Q: What does strained cells' levels (r²SCAN, without spin-orbit coupling) give for cadmium telluride?
A: The electron deformation potential is 5.6 eV.

Q: What does PBEsol give for B2 FeCo?
A: The PBEsol orientation-averaged coefficient of linear thermal expansion α at room temperature in the full quasiharmonic approximation is 7.9 ppm/°C and the proportion of the positive thermal expansion contribution cancelled by negative-Grüneisen phonons at room temperature in PBEsol is 0.00 %.

Q: What does Boltzmann equation in r²SCAN give for TlTeI₃ in P1, triclinic?
A: The mean ratio of phonon line width to phonon frequency at room temperature (DFT-BTE, r2SCAN) is 20.83 %.

Task: estimate the HSE06 result for AgCo₄GaSe₈ in F4̄3m, cubic.
Answer: computed band gap Eg 1.0 eV

Q: What does r2SCAN give for Er₂GeSi₂ in Immm, orthorhombic?
A: The room-temperature resistivity is 24 micro-ohm cm.

Q: What does r2SCAN give for Co₅Ni₃Al₁₈ in Cm, monoclinic?
A: The D_calc is 4.50 g cm⁻³, the energy relative to the most stable decomposition products is 7 meV/atom, the crystal binding energy relative to isolated atoms is 4.39 eV per atom and the density of states at the Fermi level is 0.19 per eV per atom.

Task: estimate the HSE06, on the structure from r²SCAN+U, of the electrons alone, at long wavelengths result for orthorhombic gallium ferrite.
Answer: birefringence Δn 0.070 and index of refraction 2.147

Task: estimate the r²SCAN+U result for Ni₅GeO₄(BO₃)₂ in Pnma, orthorhombic.
Answer: D_calc 5.46 g cm⁻³ and energy relative to the most stable decomposition products -25 meV/atom